Crystal; Symmetry; System; Theory; Result
Si2ON2; Cmc21; Cu_Si center; HSE; "nearest-neighbour Cu–O distance, charge state +1 1.78 Å; Cu dopant offset from the lattice site at q = +1 0.20 Å; nearest-neighbour Cu–O distance, charge state 0 1.79 Å; Cu dopant offset from the lattice site at q = 0 0.10 Å; nearest-neighbour Cu–O distance, charge state -1 1.82 Å; Cu dopant offset from the lattice site at q = -1 0.18 Å"
hafnium zirconium oxide HfZrO4; P-1; Cu_Zr center, atomically ordered alloy; r²SCAN; "nearest-neighbour Cu–O distance, charge state -3 1.93 Å; Cu dopant offset from the lattice site at q = -3 0.95 Å"
beta-Ga2O3; C2/m; interstitial Cu; r²SCAN; "nearest-neighbour Cu–O distance, charge state +3 1.85 Å; nearest-neighbour Cu–O distance, charge state +2 1.78 Å; nearest-neighbour Cu–O distance, charge state +1 1.80 Å"
rhombohedral BaTiO3; -; Cu_Ti center; HSE; "nearest-neighbour Cu–O distance, charge state -1 1.98 Å; Cu dopant offset from the lattice site at q = -1 0.11 Å; nearest-neighbour Cu–O distance, charge state -2 2.04 Å; Cu dopant offset from the lattice site at q = -2 0.11 Å; nearest-neighbour Cu–O distance, charge state -3 2.13 Å; Cu dopant offset from the lattice site at q = -3 0.04 Å"